{"compound": "wurtzite CdS", "space_group": "P63mc", "system": "interstitial Ni", "method": "r2SCAN+rVV10", "shortest Ni–S bond length, q = +2 [Å]": 2.27, "shortest Ni–S bond length, q = +1 [Å]": 2.25}